We ran DFT-PBEsol on Ti3MoC2N2 (Cmmm) (remark: without LO-TO splitting) and found that its top zone-centre optical mode is 725 1/cm.
When Ru2 Sb1 Ti1 (P4/mmm) is calculated with WC (remark: doubtful: it includes the strain energy of another functional's geometry), the enthalpy of formation is -0.38 eV atom⁻¹.
When Au2 Ba1 Si2 (I4/mmm) is calculated with optPBE-vdW, the incompressibility is 74 GPa.
We ran DFT (LDA) on Mo1 Ru1 V2 (P4/mmm) (cell parameters taken from Nb2MoRu) and found that its density of states N(E) averaged over approximately EF ± 0.2 eV is 0.616 states/eV per atom and its average vF is 3.722 10⁵ m/s.